Task: estimate the ωB97M-V//ωB97X-D3(BJ) result for the gas-phase dissociation Sb(OH)(OiPr)2⁻ → Sb(OH)(OiPr) + OiPr⁻ (remark: not checked against measurements).
Answer: dissociation energy at 0 K 2.01 eV